DFT results

1. LaLu3W6O24 in P1: LDA (remark: doubtful: it includes the strain energy of another functional's geometry) enthalpy of formation -2.95 eV atom⁻¹
2. YPdGa2 in Cmcm: r2SCAN enthalpy of formation -0.87 eV atom⁻¹
3. Ba3SrZn3F14 in P31m: SevenNet-0+D3(BJ) (machine-learned potential) enthalpy of formation -3.25 eV atom⁻¹
4. SrLa2SnO6 in P21/c: r2SCAN enthalpy of formation -2.94 eV atom⁻¹
5. VHfTaO6 in P42nm: HSE06 enthalpy of formation -3.13 eV atom⁻¹
6. CaCoMnGe2 in I-4m2: PBEsol enthalpy of formation -0.43 eV atom⁻¹
7. CaIrSn3 in I4mm: HSE06 (remark: doubtful: it includes the strain energy of another functional's geometry) enthalpy of formation -0.43 eV atom⁻¹
8. UWC2 in Pnma: r2SCAN+D3(BJ) enthalpy of formation -0.40 eV atom⁻¹
9. HfZr2ZnO in Cmc21: MACE-MPA-0 (machine-learned potential) enthalpy of formation -1.23 eV atom⁻¹
10. YSc2PtGa3Ge2 in Amm2: HSE06 (remark: doubtful: it includes the strain energy of another functional's geometry) enthalpy of formation -0.90 eV atom⁻¹
11. Ti5Si3O in P63/mcm: MACE-MPA-0 (machine-learned potential) enthalpy of formation -1.24 eV atom⁻¹
12. Ag4Cu in Cmcm: HSE06 (remark: doubtful: it includes the strain energy of another functional's geometry) enthalpy of formation 0.05 eV atom⁻¹
13. Th4PNAs2O2 in Pm: HSE06 (remark: doubtful: it includes the strain energy of another functional's geometry) enthalpy of formation -2.16 eV atom⁻¹
14. Fr2TlRhF6 in Fm-3m: PBEsol enthalpy of formation -2.12 eV atom⁻¹
15. ordered Ga0.4Al0.6As0.4Sb0.6 in R3m: PBEsol enthalpy of formation -0.18 eV atom⁻¹
16. Sc4Ir3RhPt4Zn4 in P-43m: PET-OMat-S (machine-learned potential) enthalpy of formation -0.79 eV atom⁻¹